Computed values

compound; symmetry; system; method; result
Cd2Hg4S5Se; P3m1; -; PET-OMat-S (machine-learned potential); "elastic constant C44 14.03 GPa; Hill-averaged Poisson ratio 0.349; longitudinal wave velocity of the polycrystalline aggregate 3.306 km/s; transverse sound velocity vt of the polycrystalline aggregate 1.591 km/s; Debye temperature (elastic) 176.8 K"
MnS2; P63mc; spins up-down-up-down; DFT (LDA); magnetic moment 0.0 μB/atom
Sr2ZnGa; R3m; -; DFT (r2SCAN); "ρ_calc 3.677 g/cc; avg. NN distance rNN 2.946 Å; lattice parameter a 4.448 Å; unit-cell parameter c 24.54 Å; Zn-site bond length averaged over the 3 nearest neighbours 2.568 Å"
Mg4SSe2Te; C222; +1.6% uniaxial strain along [001], other dimensions held; hybrid DFT (HSE06); computed VBM–CBM gap 3.2 eV
AlGa3Ge4O14; P1; -; TASK; computed direct band gap 4.858 eV
BrClCsKO8; R3m; -; hybrid DFT (HSE06); "strong optical absorption onset E_onset at 10 μm⁻¹ 7.452 eV; R(589 nm) 4.559 %; refractive index at 589 nm 1.543; optical extinction coefficient at a wavelength of 589 nm 0.000; refractive index at 193 nm 1.725; optical extinction coefficient at a wavelength of 193 nm 0.006"
Al6As6BiIn2Sb; Cm; +4.5% shear, axes [100] and [010]; hybrid DFT (HSE06); computed VBM–CBM gap 0.7 eV
MgSn2CdTe4; P2/m; -; DFT-PBEsol; volume 29 Å^3/atom